First-principles data

Formula & Symmetry & System & Functional & Result \\
\hline
KTlI2 & R-3m & at 4 GPa & GGA-PBEsol & reciprocal of the direction-averaged inverse hole effective mass 0.605 m0 \\
platinum(IV) sulfide (PtS$_2$) & P6$_3$mc & - & rev-vdW-DF2 & reciprocal of the direction-averaged inverse hole effective mass 1.436 m0; isotropic shear modulus μ (Hill approximation) 29.40 GPa; VRH-averaged elastic modulus E 73.86 GPa; stiffness matrix element C11 174.1 GPa; stiffness matrix element C12 62.53 GPa \\